Computed values

crystal & symmetry & system & functional & mean radial displacement of the defect's first coordination shell (positive outward) [Å] & max. displacement of host atoms [Å] \\
\hline
WMoGeSi₃ & P4/mmm & neutral vacancy on the Ge sublattice, 48-atom cell & DFT (r2SCAN) & -0.052 & 0.152 \\